crystal  space group  case  method  defect formation energy [eV]
tetragonal Ag2BaF8  I422  neutral O interstitial defect, 33-atom supercell, elemental reference states  PBEsol  1.5